Computed values

Within r2SCAN on r2SCAN+rVV10 geometries, an F atom (in FN; bonded to N) of reacted NF3 (split into FN (on Ge and Si), F (on Si) and F (on Ge)) on Si0.5Ge0.5(100)(2×1) surface with one chlorine atom bonded to each end of every dimer (surface concentration Γ = 0.82 nm⁻²) (remark: one random arrangement of the alloy; other products may be lower; less sure, as electrons probably drifted into a level that the hole pulls down) is found to have a Bader charge of F (with the core hole, counting its charge) of 0.10 e and an adsorbate's gain of Bader electrons with the core hole (which overstates the charge transfer) of 0.57.